{"formula": "amorphous InGaZnO4 of low density (4.75 g/cm³)", "case": "O atom (bonded to 1 In and 2 Ga; 3.07 Å from the defect) at an O vacancy (charge 0; the missing O was bonded to 2 In and 1 Ga; nearest metals In at 1.5 Å, Ga at 1.9 Å, Zn at 3.0 Å, In at 3.1 Å and Ga at 3.4 Å)", "xc": "r²SCAN", "remark": "such values missed their lab check; a learned potential made the glass; includes a lasting rearrangement of the glass", "¹⁷O C_Q [MHz]": 5.26, "quadrupolar asymmetry parameter ηQ": 0.42}
{"formula": "Hf–N hydrolysis step in wet etching of surface-oxidized hafnium nitride by aqueous acid (H3O⁺ on the Hf(OH)3-NH2 cluster)", "case": "explicit solvation by 3 extra waters, 1 molar etchant, hydrolytic mechanism", "xc": "r2SCAN-D4/SMD//B3LYP-D4", "remark": "this method missed its lab check; the change with temperature is unreliable; the metal has fewer neighbors than in many solids, so may react far more easily than its film; the metal may hold too few waters; ωB97M-V's barriers on metals are below measured ones", "log10 of the Eyring rate constant per bond (s⁻¹) at 80 °C and 1 M etchant": 6.1, "log10 of the Eyring rate constant per bond (s⁻¹) at 160 °C and 1 M etchant": 7.4}
{"formula": "α-quartz silicon(IV) oxide", "sg": "P3221, No. 154", "case": "hydrogen–carbon defect pair (H_i–C_O), total spin moment of 0 μB in the +1 charge state and 1 μB in the 0 charge state", "xc": "r²SCAN", "remark": "such values missed their lab check", "PL band width W(0 K) for electron capture by the +1 state [eV]": 0.63}
{"formula": "bare (0001) face of ruthenium", "case": "H2O adsorbed on a full inhibitor layer of butylphosphonic acid (bound by BuPO3H2 → PC4H10O3* + ½ H2; 5.7 per nm²), 1.57 nm² surface unit cell", "xc": "transition-state theory on r2SCAN+rVV10", "remark": "this method missed its lab check on layers' densities and losses; includes a rearrangement of the surface", "Arrhenius activation energy Ea,des for desorption of the intact molecule, T = 250 °C [eV]": 0.54, "log10(ν_des / s⁻¹) for desorption of the intact molecule at 250 °C": 17.7, "150 °C rate constant for desorption as the intact molecule, as log10(k/s⁻¹)": 11.2, "250 °C rate constant for desorption as the intact molecule, as log10(k/s⁻¹)": 12.5}
{"formula": "the reaction cyclo[C(CCH2)CHCHCHCH]* → cyclo[C(C)CHCHCHCH]* + CH2* on Ni-terminated δ-Ni2Si(100) (axes b < a < c)", "xc": "harmonic transition-state theory on RPBE//rev-vdW-DF2", "lg(k_fwd/s⁻¹) at 200 °C": -1.9, "lg(k_fwd/s⁻¹) at 300 °C": 0.7, "lg(k_fwd/s⁻¹) at 400 °C": 2.5, "log10 of the reverse rate constant in s⁻¹ at 300 °C, per site at unit coverages": 7.1, "reactive sticking coefficient at 300 °C (log10)": -6.9}
{"formula": "TaC", "sg": "Fm-3m", "case": "O migration by the interstitial mechanism", "xc": "PBEsol on rescaled r2SCAN geometries", "remark": "not checked against measurements", "migration energy for three-dimensional diffusion excluding zero-point energy [eV]": 0.87, "activation energy for three-dimensional migration including r2SCAN zero-point energy [eV]": 0.83}
{"formula": "polar Pca2₁ phase of Hf0.5Zr0.5O2 with 6.25 cat.% Gd and compensating vacancies on 1.56% of O sites", "case": "coherently strained (001) film, -2% biaxial, disorder represented by one Hf15Zr15Gd2O63 quasirandom cell, single ferroelectric domain, 1-axis long, 3-axis parallel to the fluorite-referenced polarization", "xc": "GGA-PBEsol", "remark": "not checked against measurements", "piezoelectric tensor element e33 [C/m²]": -0.90, "piezoelectric tensor element e31 [C/m²]": -0.59, "piezoelectric tensor element e32 [C/m²]": -1.65, "piezoelectric tensor element e15 [C/m²]": 0.01, "piezoelectric tensor element e24 [C/m²]": 0.84}
{"formula": "a-HfO2/a-SiO2 MIM structure (TiN(001) electrodes, added O dose of 1.7 × 10¹⁴ atoms/cm²)", "case": "Hf atom (bonded to 6 O at 2.01 to 2.44 Å and 1 N at 2.33 Å; 2.5 Å into the amorphous HfO2 from the electrode's outer plane) in a stack", "xc": "r2SCAN ΔSCF", "remark": "atoms' shifts narrowly missed their lab check; one small model of the interface; a final state screened by an electron from the metal, up to 1 eV under the poorly screened one; the oxide's binding energies are probably too high", "Hf 4f binding energy relative to gas-phase HfF4 (solid referenced to the Fermi level, gas to the vacuum level) [eV]": -8.21}
{"formula": "gas-phase ligand-exchange reaction MoO2Cl2 + AlH(CH3)2 → MoH(O)2Cl + Al(CH3)2Cl", "xc": "CCSD(T)//ωB97X-D3(BJ)", "remark": "not checked against measurements; the saddle lies below the separated products; its basis overbinds saddles with such heavy atoms, so the barrier is probably too low", "Δ‡H at 298 K (singlet PES, referenced to separated reactants) [kJ mol⁻¹]": -78.8}
{"formula": "tungsten monocarbide", "sg": "P-6m2, No. 187", "case": "cobalt diffusing by the vacancy mechanism, on the C sublattice, in a pair with one C vacancy", "xc": "RPBE on r2SCAN geometries", "remark": "not checked against measurements", "solute–vacancy binding energy (positive = attractive) [eV]": 0.90}
{"formula": "beta-trisilicon tetranitride", "case": "interstitial carbon, charge +1, spin 1/2, about C1 symmetry, nucleus: N with 1 C at 1.36 Å and 2 Si at 1.72 Å, 1.36 Å from the atom with the most spin", "xc": "HSE", "p-orbital spin population in the atom's PAW sphere [electrons]": 0.024}
{"formula": "clean (100)-oriented TiN surface", "case": "reaction [C6H5N]H* + MoCp2H2 → [C6H5N]MoH(C5H5)2* + H2 (MoCp2H2 = bis(cyclopentadienyl)dihydridomolybdenum) at a full inhibitor layer of aniline (bound by aniline → C6H6N* + ½ H2; 4.5 per nm²), less one molecule per cell,, 1.78 nm² surface unit cell", "xc": "optB88-vdW//r2SCAN+rVV10", "remark": "not checked against measurements; a higher saddle may lie on the way; a spectator ligand has slipped on or left its metal; an unconfirmed saddle", "saddle-point energy relative to the isolated reactants [eV]": 2.94, "reaction barrier from the adsorbed state [eV]": 3.65}
{"formula": "wolfram", "sg": "Pm-3n, No. 223", "case": "cobalt diffusing by the vacancy mechanism, on the W sublattice, in a pair with one W vacancy", "xc": "r²SCAN", "cobalt Bader net charge in the minimum-energy state [e]": -0.45, "m_Co, lowest-energy state [μ_B]": 1.55, "defect relaxation volume in the ground state [Å³]": -11.7, "d_min(Co-W) in the lowest-energy configuration [angstrom]": 2.69}
{"formula": "amorphous Ga-Zn oxide (Ga:Zn = 1:1)", "case": "Ga atom (neighbours O at 1.82, 1.83, 1.86 and 1.90 Å; nearest metal Ga at 3.10 Å; 4.42 Å from the defect) at an O vacancy holding one H (charge 0; as H on metal; the missing O was bonded to 2 Ga and 1 Zn; nearest metals Ga at 1.6 Å, Ga at 1.9 Å, Zn at 2.5 Å, Zn at 3.0 Å and Zn at 3.3 Å)", "xc": "r²SCAN", "remark": "not checked against measurements; a learned potential made the glass; this method's Ga and In couplings were 30 to 70% too small in two measured radicals; the isotropic part lacks core polarization; this form is never the stable one in HSE06", "a_iso for ⁶⁹Ga [MHz]": 23.9, "smallest-magnitude ⁶⁹Ga A-tensor principal value [MHz]": 22.5, "intermediate-magnitude principal value of the ⁶⁹Ga hyperfine tensor [MHz]": 22.9, "principal value of A(⁶⁹Ga) with the largest magnitude [MHz]": 26.5}
{"formula": "the aqueous cleavage of the Si-O bond of SiF3-OSi(OH)3 (a cluster model of SiO2) by water (helped by NH3)", "case": "3 further explicit waters, etchant at 1 mol/L, associative path", "xc": "ωB97M-V/SMD//B3LYP-D4", "remark": "this method missed its lab check", "reactant-complex free energy at 25 °C, referenced to the free reactants [kJ mol⁻¹]": 5.2, "activation free energy from the separated reactants to the first transition state (Si–O bond formation) at 25 °C [kJ mol⁻¹]": 14.7, "Gibbs free energy at 25 °C of adduct intermediate Int1 referenced to the infinitely separated reactants [kJ mol⁻¹]": 11.8, "ΔG(separated reactants → TS2) at 25 °C with 2 H transfers in TS2 [kJ mol⁻¹]": 14.4, "ΔG(IM2) relative to isolated reactants (adduct, T = 25 °C) [kJ mol⁻¹]": -50.0, "ΔG(TS3, Si–O formation) vs. separated reactants at 25 °C [kJ mol⁻¹]": -17.0}
{"formula": "dysprosium sesquioxide", "sg": "Ia-3, No. 206", "case": "interstitial chlorine", "xc": "HSE", "remark": "a lower state may be missing; the guest may have taken a host atom's site; a charge may not be stable; this method missed its lab check on levels", "E_ZPL (electron capture, initial charge 0) [eV]": 3.96, "relaxation energy E_rel (electron capture, initial charge 0) [eV]": 1.53, "PL band maximum ħω_max for radiative capture of a CBM electron in charge state 0 [eV]": 2.43, "PL band width W(300 K) for electron capture by the 0 state [eV]": 0.74}
{"formula": "the aqueous cleavage of the Sn-O bond of Sn(OH)3-OIn(OH)2(H2O) (a cluster model of an oxide of In, Ga, Zn or Sn, such as IGZO or ITO) by oxalic acid", "case": "3 further explicit waters, etchant at 1 mol/L, a path on which the metal first binds the new group", "xc": "ωB97M-V/C-PCM//B3LYP-D4", "remark": "this method missed its lab check; the vibrations don't confirm a saddle; includes the metal's uptake of water; the metal may hold too few waters; forms with a further bridge, which can be much lower, were left out", "activation free energy from the separated reactants to the first transition state (Sn–O bond formation) at 25 °C [kJ mol⁻¹]": 6.0}
{"formula": "product complex of the gas-phase abstraction Ni(dmap)2 + OH → Ni(CH3N(CH3)CH2C(CH3)O)(dmap) + H2O", "case": "doublet; dmap: 1-dimethylamino-2-propoxide", "xc": "r2SCAN-D4//ωB97X-D3(BJ)", "remark": "not checked against measurements", "relative enthalpy at 298 K (vs. separated reactants) [kJ mol⁻¹]": -178.7}
{"formula": "amorphous In-Ga-Zn oxide (In:Ga:Zn = 2:1:2)", "case": "O atom (bonded to 1 In and 3 Zn; 2.78 Å from the defect) at interstitial H (charge -1; as a hydroxyl; nearest metals In at 2.6 Å, In at 2.6 Å, Zn at 2.7 Å, Zn at 2.8 Å and Zn at 3.0 Å)", "xc": "r²SCAN", "remark": "such values missed their lab check; a learned potential made the glass; it may ionize in a larger cell; metals trap two of the electrons, and in HSE06 such forms are almost never as stable as charge +1; includes a lasting rearrangement of the glass", "¹⁷O C_Q [MHz]": 1.64, "quadrupolar asymmetry parameter ηQ": 0.59}
{"formula": "shorted FeCAP made of (001)-oriented Pca21 Hf0.5Zr0.5O2 and (111)-oriented, titanium-terminated TiN electrodes", "case": "8 cation planes thick, ordered alloy, rock-salt TiN strained to fit the film, abrupt single-domain model, polarization counted from cubic fluorite, with 1/2 N added for each outermost cation at its top interface", "xc": "PBEsol on r2SCAN+rVV10 geometries", "remark": "not checked against measurements; a band edge is near the Fermi level in r2SCAN+rVV10, so carriers may spill into the film", "ΦBn(P↑) − ΦBn(P↓), averaged over both interfaces [eV]": -0.20}
{"formula": "monoclinic gallium sesquioxide", "case": "vacancy on the gallium sublattice, charge +1, spin 1, on the Ga site with 4 O at a mean 1.84 Å, about C1 symmetry, nucleus: O with 2 Ga at 1.97 to 1.99 Å, with the most spin", "xc": "HSE", "remark": "a lower, rearranged state exists; the state is in doubt", "isotropic part of the ¹⁷O hyperfine tensor [MHz]": -23.0, "axial component of the ¹⁷O hyperfine tensor, (A∥ − A_iso)/2 [MHz]": -68.0, "¹⁷O quadrupolar coupling constant CQ [MHz]": -14.8, "electric field gradient asymmetry parameter": 0.29, "Voronoi spin population of the atom [electrons]": 0.940, "atomic s spin population ρs (PAW sphere) [electrons]": 0.013}
{"formula": "B(OiPr)3 adsorbed on hydroxylated α-Al2O3(0001), with 15.3 bridging OH per nm²", "case": "associative (non-dissociative) adsorption at 0.73 nm⁻²", "xc": "r2SCAN+rVV10", "shortest hydrogen bond donated by surface O-H groups, H···O distance [angstrom]": 2.06, "largest-magnitude change in C-O bond length on adsorption (signed) [angstrom]": 0.014}
{"formula": "gas-phase reaction As(OEt)3 → As(OH)(OEt)2 + C2H4", "xc": "transition-state theory on CCSD(T)//PBE0-D3(BJ)", "remark": "not checked against measurements", "log10(k∞/s⁻¹) at 200 °C": -14.9, "log10(k∞/s⁻¹) at 300 °C": -10.0, "log10(k∞/s⁻¹) at 400 °C": -6.5}
{"formula": "zinc blende gallium monoarsenide", "case": "vacancy–oxygen defect pair (V_Ga–O_As), charge -1, spin 1/2, about Cs symmetry, nucleus: As with 3 Ga at 2.43 to 2.47 Å, with the most spin, mean of 2 alike", "xc": "r2SCAN on HSE06 geometries", "remark": "the isotropic part lacks core polarization; in a test radical the isotropic part was over 25% off the all-electron value", "⁷⁵As isotropic hyperfine coupling constant a_iso [MHz]": 369, "axial component T of the As-75 hyperfine tensor (A∥ = a_iso + 2T) [MHz]": 81.5}
{"formula": "cubic boron monoarsenide", "sg": "F-43m, No. 216", "case": "hydrogen–vacancy defect pair (H_i–V_B), most favourable atomic arrangement for each defect charge", "xc": "HSE", "remark": "it may have changed its form; not checked against measurements", "formation energy relative to the unstrained crystal at -2% biaxial strain in the (001) plane, most stable orientation, defect charge -2, Fermi energy at the valence band edge [meV]": -229, "formation enthalpy change of the defect in charge state -2 with uniaxial loading along [110] to -1% strain, preferred orientation, Fermi energy at the valence-band edge [meV]": -160}
{"formula": "isolated system of one neutral cadmium atom and one neutral mercury atom", "case": "lowest electronic state found, relative to the separated-atom limit", "xc": "scalar-relativistic CCSD(T)", "remark": "not checked against measurements", "E_int at R = 2.6 Å [eV]": 0.486, "E_int at R = 2.8 Å [eV]": 0.209, "E_int at R = 3 Å [eV]": 0.077}
{"formula": "gas-phase dissociative electron attachment e⁻ + BMe(OMe)2 → B(OMe)2 + CH3⁻", "xc": "ωB97M-V//ωB97X-D3(BJ)", "remark": "not checked against measurements", "thermodynamic threshold (T = 0 K) [eV]": 4.54}
{"formula": "V_O with added Se near the a-SiO2/a-InGaZnO4 interface (model 2)", "case": "0.5 angstroms inside the InGaZnO4 (amorphous) from interface 1", "xc": "HSE", "remark": "one site in one model; shallow levels aren't counted; includes a wider rearrangement of the stack", "stable charge state at the a-InGaZnO4 VBM [e]": 2, "equilibrium defect charge in the n-type limit, EF = EC of amorphous InGaZnO4 [e]": 0.00}
{"formula": "unsupported w-GaN(0001) film (P6_3mc, 6 cation layers)", "case": "2×2 surface unit cell (35 Å²) with 3 each of OH⁻ and H⁺ adsorbed on the positive and negative sides, respectively", "xc": "r2SCAN+rVV10", "remark": "not checked against measurements", "surface energy σ (mean of both faces, relative to the crystal and free H2O at 0 K) [J/m2]": 0.3, "total energy referenced to the bulk P63mc wurtzite crystal and isolated H2O molecules (T = 0 K) [meV per cation]": 60.1, "formation energy per pair of surface charges from the clean film and H2O (negative when energetically favoured) [eV]": -4.645}
{"formula": "gas-phase ligand-exchange reaction Rh(CH2CHCH2)(CO)2 + Si2H6 → RhH(CO)2 + CH2CHCH2SiH2SiH3", "xc": "transition-state theory with Eckart tunneling on ωB97M-V//ωB97X-D3(BJ)", "remark": "not checked against measurements; a lower saddle may exist", "log10 of the reaction efficiency k/k_coll at 100 °C in the high-pressure limit": -13.4, "log10 of the reaction efficiency k/k_coll at 200 °C in the high-pressure limit": -11.5, "log10 of the reaction efficiency k/k_coll at 300 °C in the high-pressure limit": -10.5, "log10 of the reaction efficiency k/k_coll at 400 °C in the high-pressure limit": -9.8}
{"formula": "Cl on O's site in a stack of amorphous HfO2 between Ru(0001) electrodes", "case": "distance to the outermost electrode plane 1.9 Å, interface 1, neighbours: 3 Hf, 1 Ru, sheet density 10.5×10¹³ cm⁻²", "xc": "LAK", "remark": "one site in one model; includes another atom's leaving its site; includes a wider rearrangement of the stack; far spins add noise; not checked against measurements", "E^f at EF of the metal electrode, vs. Cl2 and O2 molecules [eV]": 3.18}
{"formula": "cubic diamond (carbon)", "case": "niobium on a lattice site, q = -1, 2S = 2, no scattering by free electrons or holes", "xc": "HSE06 (partly with r2SCAN force constants) + T-matrix and Boltzmann transport", "remark": "the same calculation in r2SCAN missed its lab check on dopants that give free carriers; leaves out scattering by the defect's spin or reorientation; rough, as it's largely extrapolated to long waves; from a small supercell, whose images affect the defect strongly", "phonon heat conductivity for 1 × 10²¹ defects per cubic centimeter at 300 K [W/m-K]": 123}